Computed values

Formula  Space group  Theory  Bulk modulus B [GPa]
Sc2O2Te  P21/m  r²SCAN  101
Ca2Th5N6Cl2F4  R-3m  r2SCAN+rVV10  74